According to PBEsol, Pb3HgSTe3 (R3m) has an energy of formation of -0.31 eV per atom.
At the HSE06 level, VW2C2N (Amm2) shows an energy of formation of -0.47 eV per atom.
According to r²SCAN+D3(BJ), GaSBr (C2/m) has an energy of formation of -1.00 eV per atom.
At the PET-MAD-S 1.6 (machine-learned potential) level, NaIn3P2Te2 (P-4m2) shows an energy of formation of -0.55 eV per atom.
At the BEEF-vdW level, Pb2Se3S (Fmm2) shows an energy of formation of -0.36 eV per atom.
According to PBEsol, Mg2SSe (P-4m2) has an energy of formation of -0.95 eV per atom.
At the optPBE-vdW level, N5 Ta2 W3 (#187) shows an energy of formation of -0.59 eV per atom.
At the r²SCAN+rVV10 level, RuCuO3 (Pmmm) shows an energy of formation of -0.81 eV per atom.
At the PET-OMAD-S (machine-learned potential) level, Al1 As4 Ga3 (#156) shows an energy of formation of -0.34 eV per atom.
At the HSE06 level, Au2 Nb1 (#191) shows an energy of formation of -0.14 eV per atom.
According to r2SCAN, Ti3RePd2 (P4/mmm) has an energy of formation of -0.55 eV per atom.
At the r2SCAN level, Bi1 In1 O2 Sc1 (#107) shows an energy of formation of -1.86 eV per atom.